Computed values

According to r2SCAN+rVV10, the reaction Hf(NEtMe)4 → HfC12H32N4(H)* (in which the surface's O-H bond parts, with what it took from the surface in brackets; Hf(NEtMe)4 = tetrakis(ethylmethylamido)hafnium) at a full inhibitor layer of aniline (bound by aniline + OH* → C6H6N* + H2O; 4.2 per nm²) on amorphous HfO$_{2}$ surface bearing 6.7 OH groups per nm² (simulation cell cross-section 1.19 nm²) (remark: a surface atom is drawn up, over an unknown barrier; an unconfirmed saddle; one patch of a glass that a learned potential made) has a d(N–H) of the reacting pair at the TS of 1.15 Å, a d(O–H) of the reacting pair at the TS of 1.44 Å and a d(Hf–O) of the reacting pair at the TS of 4.69 Å.